DFT results

We ran r²SCAN + spin-orbit coupling on monoclinic RbLaPtO3 in C2/m and found that its SOC-induced valence-band spin splitting is 0.00 meV, its valence-band spin-splitting strength αv is 0.00 eV Å, its SOC-induced conduction-band spin splitting is 0.00 meV and its conduction-band spin-splitting coefficient α is 0.00 eV Å. We ran r²SCAN + spin-orbit coupling on rhombohedral SrLa2HfO6 in R3 and found that its SOC-induced valence-band spin splitting is 21 meV, its SOC-induced conduction-band spin splitting is 0.00 meV and its conduction-band spin-splitting coefficient α is 0.06 eV Å. We ran r²SCAN + spin-orbit coupling on triclinic C28H26N4O4 in P-1 and found that its SOC-induced valence-band spin splitting is 0.00 meV, its valence-band spin-splitting strength αv is 0.00 eV Å, its SOC-induced conduction-band spin splitting is 0.00 meV and its conduction-band spin-splitting coefficient α is 0.00 eV Å. We ran r²SCAN + spin-orbit coupling on rhombohedral ZnAlAsS in R3m and found that its SOC-induced valence-band spin splitting is 0.00 meV and its SOC-induced conduction-band spin splitting is 0.00 meV. We ran r²SCAN + spin-orbit coupling on Bi6ZnO4(AsO4)4 in P1 and found that its SOC-induced valence-band spin splitting is 0.00 meV, its SOC-induced conduction-band spin splitting is 81 meV and its conduction-band spin-splitting coefficient α is 0.59 eV Å. We ran r²SCAN + spin-orbit coupling on hexagonal NaBaP in P-62m and found that its SOC-induced valence-band spin splitting is 0.00 meV and its SOC-induced conduction-band spin splitting is 0.00 meV. We ran r²SCAN + spin-orbit coupling on triclinic CsRbGeOSe2 in P-1 and found that its SOC-induced valence-band spin splitting is 0.00 meV, its valence-band spin-splitting strength αv is 0.00 eV Å, its SOC-induced conduction-band spin splitting is 0.00 meV and its conduction-band spin-splitting coefficient α is 0.00 eV Å. When monoclinic Na4Sn3F10 in C2/c is calculated with r²SCAN + spin-orbit coupling, the SOC-induced valence-band spin splitting is 0.00 meV, the valence-band spin-splitting strength αv is 0.00 eV Å, the SOC-induced conduction-band spin splitting is 0.00 meV and the conduction-band spin-splitting coefficient α is 0.00 eV Å. When monoclinic Li(NH3)At in P21 is calculated with r²SCAN + spin-orbit coupling, the SOC-induced valence-band spin splitting is 2 meV, the valence-band spin-splitting strength αv is 0.11 eV Å and the SOC-induced conduction-band spin splitting is 0.00 meV. When orthorhombic KHg(CN)2I in Cmcm is calculated with r²SCAN + spin-orbit coupling, the SOC-induced valence-band spin splitting is 0.00 meV, the valence-band spin-splitting strength αv is 0.00 eV Å, the SOC-induced conduction-band spin splitting is 0.00 meV and the conduction-band spin-splitting coefficient α is 0.00 eV Å. We ran r²SCAN + spin-orbit coupling on orthorhombic LiAgHgBr4 in Imma and found that its SOC-induced valence-band spin splitting is 0.00 meV, its valence-band spin-splitting strength αv is 0.00 eV Å, its SOC-induced conduction-band spin splitting is 0.00 meV and its conduction-band spin-splitting coefficient α is 0.00 eV Å. We ran r²SCAN + spin-orbit coupling on triclinic Li2C6H4O8S2·2H2O in P-1 and found that its SOC-induced valence-band spin splitting is 0.00 meV, its valence-band spin-splitting strength αv is 0.00 eV Å, its SOC-induced conduction-band spin splitting is 0.00 meV and its conduction-band spin-splitting coefficient α is 0.00 eV Å. We ran r²SCAN + spin-orbit coupling on Sr2PO3N in Pnma and found that its SOC-induced valence-band spin splitting is 0.00 meV, its valence-band spin-splitting strength αv is 0.00 eV Å, its SOC-induced conduction-band spin splitting is 0.00 meV and its conduction-band spin-splitting coefficient α is 0.00 eV Å. When BaH2S8 in P-1 is calculated with r²SCAN + spin-orbit coupling, the SOC-induced valence-band spin splitting is 0.00 meV, the valence-band spin-splitting strength αv is 0.00 eV Å, the SOC-induced conduction-band spin splitting is 0.00 meV and the conduction-band spin-splitting coefficient α is 0.00 eV Å. When tetragonal Rb3HgCl5 in I4/mcm is calculated with r²SCAN + spin-orbit coupling, the SOC-induced valence-band spin splitting is 0.00 meV, the valence-band spin-splitting strength αv is 0.00 eV Å, the SOC-induced conduction-band spin splitting is 0.00 meV and the conduction-band spin-splitting coefficient α is 0.00 eV Å. We ran r²SCAN + spin-orbit coupling on Zn4OF6 in P63mc and found that its SOC-induced valence-band spin splitting is 0.00 meV and its SOC-induced conduction-band spin splitting is 0.00 meV. When rhombohedral CaYPS in R3m is calculated with r²SCAN + spin-orbit coupling, the SOC-induced valence-band spin splitting is 0.00 meV, the SOC-induced conduction-band spin splitting is 0.00 meV and the conduction-band spin-splitting coefficient α is 0.06 eV Å. When cubic Na6ZnCl8 in Fm-3m is calculated with r²SCAN + spin-orbit coupling, the SOC-induced valence-band spin splitting is 0.00 meV, the valence-band spin-splitting strength αv is 0.00 eV Å, the SOC-induced conduction-band spin splitting is 0.00 meV and the conduction-band spin-splitting coefficient α is 0.00 eV Å. We ran r²SCAN + spin-orbit coupling on rhombohedral Na3NiRh3S8 in R-3m and found that its SOC-induced valence-band spin splitting is 0.00 meV, its valence-band spin-splitting strength αv is 0.00 eV Å, its SOC-induced conduction-band spin splitting is 0.00 meV and its conduction-band spin-splitting coefficient α is 0.00 eV Å. When hexagonal molybdenum dinitride in P-6m2 is calculated with r²SCAN + spin-orbit coupling, the SOC-induced valence-band spin splitting is 110 meV and the SOC-induced conduction-band spin splitting is 6 meV. When monoclinic Bi5TiNbWO15 in C2 is calculated with r²SCAN + spin-orbit coupling, the SOC-induced valence-band spin splitting is 4 meV, the SOC-induced conduction-band spin splitting is 170 meV and the conduction-band spin-splitting coefficient α is 0.66 eV Å. When monoclinic InNb(PO4)2 in C2/m is calculated with r²SCAN + spin-orbit coupling, the SOC-induced valence-band spin splitting is 0.00 meV, the valence-band spin-splitting strength αv is 0.00 eV Å, the SOC-induced conduction-band spin splitting is 0.00 meV and the conduction-band spin-splitting coefficient α is 0.00 eV Å. We ran r²SCAN + spin-orbit coupling on Ba6Ti2Nb10Si8O51 in P1 and found that its SOC-induced valence-band spin splitting is 1 meV and its SOC-induced conduction-band spin splitting is 0.00 meV. We ran r²SCAN + spin-orbit coupling on monoclinic C8H10N4Se2 in C2/c and found that its SOC-induced valence-band spin splitting is 0.00 meV, its valence-band spin-splitting strength αv is 0.00 eV Å, its SOC-induced conduction-band spin splitting is 0.00 meV and its conduction-band spin-splitting coefficient α is 0.00 eV Å.